C20H10N2 [P-1, #2] by r²SCAN+D3(BJ) (remark: without LO-TO splitting) => top zone-centre optical mode 3215 cm^-1